Computed values

Q: What does HSE06 on r2SCAN geometries give for an O atom (bonded to 1 In, 1 Ga and 1 Zn; 1.77 Å from the defect) at interstitial H (charge -1; as a hydroxyl; nearest metals Zn at 2.4 Å, Zn at 2.5 Å, In at 2.6 Å, In at 2.8 Å and In at 3.0 Å) in a-InGaZnO (In:Ga:Zn = 2:1:1) (remark: such values missed their lab check; a learned potential made the glass; metals trap two of the electrons, and in HSE06 such forms are almost never as stable as charge +1)?
A: The ¹⁷O C_Q is 3.74 MHz.

Q: What does ωB97M-V/SMD//B3LYP-D4 with no outer waters give for the aqueous [P(OH)4]⁺ ion (four-coordinate tetrahedral, total spin 0)?
A: The ε_HOMO is -13.309 eV, the LUMO energy level (E_LUMO, potentially a diffuse state) is 0.547 eV, the solvation energy ΔE_solv in implicit solvent is -306.8 kJ mol⁻¹ and the μ (center-of-mass origin) is 0.03 D.

Task: estimate the RPBE//rev-vdW-DF2 result for the reaction Ru(acac)2(CO)2* → Ru(acac)(CO)2* + acac* on Ru(0001) precovered with 7.5 H per nm² (1.59 nm² cell, acac: acetylacetonate) (remark: the saddle is mainly another motion than the bond's breaking; the reactant is unbound in this method, so this means little).
Answer: activation barrier relative to the adsorbed reactant 0.79 eV

Task: estimate the scalar-relativistic Hartree-Fock result for a two-atom system of uncharged Mn and La in free space (lowest state found, referenced to the free atoms) (remark: not checked against measurements).
Answer: interaction energy at a separation of 1.3 Å 43.01 eV, interaction energy at a separation of 1.4 Å 29.69 eV, interaction energy at a separation of 1.5 Å 21.31 eV, interaction energy at a separation of 1.6 Å 15.44 eV, interaction energy at a separation of 1.8 Å 8.780 eV and interaction energy at a separation of 2 Å 5.144 eV

Q: What does scalar-relativistic CCSD(T) give for an isolated system of two neutral rubidium atoms (unrestricted formalism, lowest electronic state obtained) (remark: unlike r2SCAN's)?
A: The net number of unpaired electrons at 0.3 Å is 0.00, the net number of unpaired electrons at 1 Å is 0.00, the net number of unpaired electrons at 1.2 Å is 2 and the net number of unpaired electrons at 1.3 Å is 0.00.

Task: estimate the r2SCAN ΔSCF on r2SCAN+rVV10 geometries result for a Ti atom (in Br3Ti; bonded to 3 Br, and to 4 Si of the surface) of reacted TiBr4 (split into Br3Ti (on Si) and Br (on Si)) on pristine p(2×2)-reconstructed Si(100) with buckled dimers (at a coverage of 0.85/nm²) (remark: its lab check passed, but had no case like this; its calibration, in a metal, may not carry over; other products may be lower; less sure, as electrons probably drifted into a level that the hole pulls down; less sure for a transition metal in a compound).
Answer: E_B(Ti 2p3/2) (adsorbate-free surface E_vac = 0, calibrated to one experimental line) 460.70 eV

Q: What does r2SCAN + a Boltzmann size-effect model give for Al5 Mo1 [R-3c, rhombohedral] ((10-10) single crystal, in-plane transport perpendicular to [-12-10], fully diffuse surface scattering (p = 0)) (remark: not checked against measurements; its bulk resistivity comes from a calculation that missed its lab check)?
A: The 295 K resistivity of a 5 nm-thick film is 41.2 μΩ·cm, the 295 K resistivity of a 10 nm-thick film is 30.4 μΩ·cm and the 295 K resistivity of a 20 nm-thick film is 24.6 μΩ·cm.

Q: What does ωB97M-V/SMD//B3LYP-D4 give for the aqueous cleavage of the Ge-O bond of Ge(OH)3-OGeH3 (a cluster model of GeO2) by H2O2 (keeping its O-O bond) (3 further explicit waters, etchant at 1 mol/L, associative path) (remark: this method missed its lab check; the vibrations don't confirm a saddle)?
A: The relative Gibbs energy of TS1 (Ge-O formation, 25 °C, separated reactants taken as zero) is 47.0 kJ mol⁻¹.

Task: estimate the DD-PBE0 on HSE06 geometries result for a F–vacancy defect pair (F_C–v_C) in 4H-SiC [P6_3mc, hexagonal] (4H polytype, charge 0, spin 1/2, on the quasi-cubic site of C and the quasi-cubic site of C, about C1 symmetry, nucleus: F with 2 Si at 1.80 to 1.86 Å, part of the defect, 2.57 Å from the atom with the most spin).
Answer: a_iso(¹⁹F) 1257 MHz, ¹⁹F axial hyperfine parameter (A∥ − a_iso)/2 46.7 MHz and integrated spin magnetization in the atom's Voronoi volume 0.099 electrons

Task: estimate the LDA result for hexagonal wurtzite Al0.75Sc0.25N with a cation-site Zn fraction of 8.33% and an anion-site O fraction of 8.33% (0 GPa, Al32Sc12Zn4N44O4 quasirandom supercell, single configuration).
Answer: longitudinal wave velocity along the c axis at constant electric displacement 8.65 km/s

Task: estimate the LDA result for perovskite (BaTiO3)_8 containing 4 substitutional Ca at Ba positions (one quasi-random cell, stress-free, space group Pmm2, pseudocubic axes a ≤ b ≤ c, single domain at 0 K and fixed strain) (remark: the same calculation in r2SCAN+rVV10 missed its lab check; the perovskite cell's tilts and polarity may come from its cation order; a very soft mode makes the permittivity uncertain along one axis; the cell is polar, so this may be a frozen ferroelectric's response).
Answer: mean static relative permittivity 154, static dielectric constant along a 122, static ε_r along b 310 and ε_c(0) 31.0

Q: What does HSE06 on r2SCAN geometries give for a Zn atom (bonded to 4 O at 1.95 to 2.08 Å) in a-InGaZnO (In:Ga:Zn = 1:1:4) (non-defective cell, melt-quench realization 4) (remark: such values missed their lab check; a learned potential made the glass)?
A: The ⁶⁷Zn quadrupolar coupling constant C_Q is 17.2 MHz.

Q: What does r2SCAN+rVV10 with HSE06 band edges give for an O-for-Te substitution (O_Te) in rhombohedral GeTe (each chemical potential set to the energy per atom of the pure element) (remark: not checked against measurements)?
A: The defect formation energy at mid-gap is -1.02 eV and the most stable charge state with the Fermi level at midgap is 0.00 e.

Q: What does LAK on r2SCAN geometries give for an In atom (bonded to 5 O; 2.49 Å from the defect) at interstitial H (charge +1; as a hydroxyl; nearest metals Zn at 2.5 Å, In at 2.5 Å, Ga at 2.5 Å, Zn at 2.6 Å and In at 2.7 Å) in a-InGaZnO (In:Ga:Zn = 1:3:2) (remark: such values missed their lab check, which had only other elements; a learned potential made the glass)?
A: The ¹¹⁵In C_Q is 212 MHz.

Q: What does ωB97X-D3(BJ) give for gaseous SiCl2(OMe)⁺ (singlet, cation of: dichloro(methoxo)silicon)?
A: The Si(center)–Cl(ligand) distance is 1.952 Å, the r(Si-O) is 1.551 Å, the Cl-Si-Cl bond angle is 120 °, the smallest Cl–Si–O bond angle is 118 ° and the largest chlorine–silicon–oxygen bond angle is 122 °.

Task: estimate the DD-PBE0 result for a single Cl-for-O substitution in an amorphous oxide with cation composition In:Ga:Zn = 5:1:6 (n-type limit (E_F at the CBM), ½Cl2 and ½O2 reservoirs, O site with pre-defect bonds to Zn of 1.91, 1.93, 1.94 and 1.98 Å) (remark: a learned potential made the glass; not checked against measurements; one site in one model).
Answer: formation energy in charge state +1 2.10 eV and formation energy in charge state -1 2.59 eV

Task: estimate the rev-vdW-DF2 result for SiH3SiHSiH3 adsorbed on Si-terminated ZrSi2(021) (axes c < a < b) (remark: this method missed its lab check).
Answer: energy of formation from SiH4(g) and H2(g) -1.46 eV

Q: What does transition-state theory on rev-vdW-DF2//r2SCAN+rVV10 give for the reaction HfCl4 → HfCl3* + Cl* at a full inhibitor layer of butylphosphonic acid (bound by BuPO3H2 → PC4H10O3* + ½ H2; 5.9 per nm²), less one molecule per cell, on bare (110) face of molybdenum (1.54 nm² supercell, gas pressure 10 Pa) (remark: not checked against measurements; a lower path may exist; an unconfirmed saddle; the product can fall back, so it assumes a further step that takes 1 s; the reference layer relaxed to a lower form; the top may be a constrained point on the way into the layer; with estimated vibrations)?
A: The log10 of the net rate per site in s⁻¹ at 150 °C, for this reaction in the absence of competing ones is -31.5, the log10 of the net rate per site in s⁻¹ at 250 °C, for this reaction in the absence of competing ones is -28.1 and the log10 of the net rate per site in s⁻¹ at 350 °C, for this reaction in the absence of competing ones is -25.7.

Task: estimate the HISS result for oxygen interstitial (O_i) in amorphous InGaZnO4 (site with a peroxide local minimum at q = 0, O–cation distances 1.95 Å (Ga) and 2.16 Å (Ga) at one end, 1.99 Å (Zn) and 2.03 Å (Ga) at the other) (remark: a learned potential made the glass; not checked against measurements, and a related check on crystals missed; one site in one model; includes a lasting rearrangement of the glass).
Answer: trap depth E_c − E_t (0/2-) 0.83 eV and trap level E_t − E_v (0/2-) 2.72 eV

Q: What does a mean-field microkinetic model on r2SCAN+rVV10//rev-vdW-DF2 (worse than guessing on published processes) give for Ir deposition on the Ir(111) substrate by thermal ALD with Ir(acetylacetonate)(CO)2, CH3CH2I and H2 dosed in that order (doses: 10 Pa for 2 s then 100 Pa for 10 s then 100 Pa for 10 s, with 5 s purges, acac: acetylacetonate) (remark: this model missed its lab check; the model has no sink for the precursor's carbon, so any that stays limits growth; no sign that the precursor is stable)?
A: The maximum deposition temperature within the ALD window, scanned from 50 to 400 °C is 350 °C.

Task: estimate the scalar-relativistic Hartree-Fock result for an isolated pair of neutral Y and Nb atoms (lowest electronic state found, head-on collision, by centre-of-mass energy) (remark: not checked against measurements).
Answer: r_min at 3 eV 2.021 Å, r_min at 10 eV 1.707 Å, r_min at 30 eV 1.448 Å, r_min at 100 eV 1.164 Å, r_min at 300 eV 0.913 Å and r_min at 1000 eV 0.653 Å

Task: estimate the ωB97M-V//ωB97X-D3(BJ) result for the gas-phase dissociation SiEt(NMe2)3⁺ → SiEt(NMe2)2⁺ + NMe2 (remark: not checked against measurements).
Answer: energy change on dissociation at 0 K 1.98 eV

Task: estimate the PBE0-D3(BJ)//ωB97X-D3(BJ) result for the gas-phase dissociative electron attachment e⁻ + TiCp(NMe2) → TiCp + NMe2⁻ (remark: not checked against measurements; a ground state's spin is unsure).
Answer: thermodynamic threshold (T = 0 K) 3.17 eV

Task: estimate the ωB97M-V//ωB97X-D3(BJ) result for the gas-phase dissociative ionization e⁻ + RhCp(C2H4)(CO) → RhCp(CO)⁺ + C2H4 + 2 e⁻ (remark: not checked against measurements).
Answer: thermodynamic threshold (T = 0 K) 8.63 eV

Q: What does transition-state theory on r2SCAN+rVV10 give for tetrakis(dimethylamido)hafnium adsorbed on a full inhibitor layer of trimethoxy(propyl)silane (bound by Si(nPr)(OMe)3 + H* → SiC5H13O2* + CH4O; 2.5 per nm²) on a-HfO2 slab with 6.7 surface OH per nm² (1.19 nm² supercell, gas pressure 10 Pa) (remark: not checked against measurements; one patch of a glass that a learned potential made; with estimated vibrations)?
A: The log10 θ_eq of the intact molecule at 250 °C, neglecting reactions is -9.4.

Q: What does transition-state theory on PBEsol give for an isolated Cu adatom on W(110) whose top layer contains Co at a fraction of 1/4 (remark: not checked against measurements; the added element's arrangement is assumed)?
A: The Γ_hop per path in the easiest direction at 25 °C is 800 s⁻¹, the Γ_hop per path in the easiest direction at 100 °C is 65000 s⁻¹, the Γ_hop per path in the easiest direction at 250 °C is 9.7e+06 s⁻¹ and the Γ_hop per path in the easiest direction at 400 °C is 1.6e+08 s⁻¹.

Task: estimate the one-shot HSE06 on r2SCAN+rVV10 orbitals and geometries result for a free-standing (001) film of 10 cation layers cut from brookite (Pbca) TiO2 (indexed on a 9.2 × 5.4 × 5.1 Å cell, bare) (remark: not checked against measurements; the k-mesh can miss a band edge).
Answer: mean IE of the two faces 8.20 eV

Q: What does LDA give for monoclinic P21/c Hf0.5Zr0.5O2 with 6.25% cation-site Al doping and 1.56% of O sites vacant for charge compensation (in-plane lattice fixed to the polar phase's (001) plane at +2% biaxial strain, most stable orientation of this phase, one Hf15Zr15Al2O63 special quasirandom structure) (remark: not checked against measurements)?
A: The mean static relative permittivity at constant strain is 18.0, the low-frequency clamped dielectric constant normal to the film, long and twofold axes in-plane is 20.3, the average ion-clamped dielectric constant ε_∞ is 5.00, the minimum principal static dielectric constant (clamped, constant strain) is 15.3, the intermediate principal static dielectric constant at constant strain is 18.2 and the greatest principal value of the static relative permittivity tensor at zero strain change is 20.4.

Q: What does ωB97M(2)//PBE0-D3(BJ) give for the gas-phase reaction HfF4(py) → HfF4 + pyridine (py: pyridine) (remark: not checked against measurements)?
A: The BDE at 298 K is 111.8 kJ mol⁻¹.

Task: estimate the r2SCAN+rVV10 result for the reaction Hthd → thd* + H* (by O-H scission, opening one of the surface's Si-O bonds; Hthd = 2,2,6,6-tetramethyl-3,5-heptanedione (enol)) on methylated amorphous SiO2 (a model of SiOCH), with 2.8 Si-CH3 and 1.4 OH per nm² (1.45 nm² cell) (remark: not checked against measurements; one patch of a glass that a learned potential made; the slab may have a lower form).
Answer: final-state energy with products adsorbed, relative to reactants at infinite separation -0.03 eV

Q: What does r2SCAN+rVV10//rev-vdW-DF2 give for MoO2Cl2 adsorbed on tetragonal MoSi2(110) with mixed Mo/Si termination (remark: the same calculation in rev-vdW-DF2 missed its lab check)?
A: The E_ad (negative = bound) is -3.93 eV and the E_form using solid Mo and HCl, H2O and H2 gases as references is -4.25 eV.

Task: estimate the LAK on r2SCAN geometries result for a Ga atom (bonded to 6 O at 1.91 to 2.30 Å) in amorphous Ga2O3 (non-defective cell, melt-quench realization 3) (remark: such values missed their lab check; a learned potential made the glass).
Answer: gallium-71 quadrupolar coupling C_Q 20.8 MHz